ordered Zr0.5Ti0.5Se2 (P2/m) / r²SCAN+D4 / net spin moment 0.00 μB per atom
Ni2TiO4 (nickel orthotitanate) (P4122) / r2SCAN / net spin moment 0.00 μB per atom
Ag7Al3 (C2/m) / r2SCAN / net spin moment 0.00 μB per atom
SrMg24Zn4Ni3O32 (I4/mmm) / r²SCAN+U (remark: the magnetic order is undecided) / net spin moment 0.03 μB per atom
Cu3InTe4 (I-42m) / r2SCAN / net spin moment 0.00 μB per atom
SnCr8Cu7O32 (P-1) / r²SCAN+U / net spin moment 0.10 μB per atom
CsNdCdTe3 (Cmcm) / r²SCAN+rVV10 (remark: 4f moments left out) / net spin moment 0.00 μB per atom
Ga2Mg2Te5 (P-3m1) / HSE06+D3 / net spin moment 0.00 μB per atom